r2SCAN gives interstitial nitrogen near the interface of SiO2 on Si3N4 (1.7 Å from interface 1 in a-SiO2, bonded to 3 Si for q = +1 and to 2 Si for q = -3) (remark: one site in one model; a metastable level in HSE06; includes a wider rearrangement of the stack; the defect moves or rebonds away from this site; not converged with the cell's size; its depth differs with its charge; the same calculation in HSE06 missed its lab check) a thermodynamic charge-state transition energy (-1/-2) measured from the valence band top of amorphous Si3N4 of 1.70 eV and a thermodynamic charge-state transition energy (-2/-3) measured from the valence band top of amorphous Si3N4 of 0.49 eV.
HSE06 gives missing N atom near the interface of a Si3N4 film on GaN(1-100) (3-coordinated site (all Si) in amorphous Si3N4, 4.1 Å away from interface 2) (remark: one site in one model; one charge is only metastable; this method missed its lab check) a thermodynamic charge-state transition energy (+1/-1) measured from the valence band top of amorphous Si3N4 of 2.87 eV, a separation between the amorphous Si3N4 conduction-band edge and the +1/-1 trap level, EC − Et of 1.57 eV, a defect transition level (0/-1) above EV of GaN of 3.75 eV, a CTL (0/-1) depth below the GaN CBM of -0.54 eV, a thermodynamic charge-state transition energy (0/-1) measured from the valence band top of amorphous Si3N4 of 2.81 eV and a separation between the amorphous Si3N4 conduction-band edge and the 0/-1 trap level, EC − Et of 1.64 eV.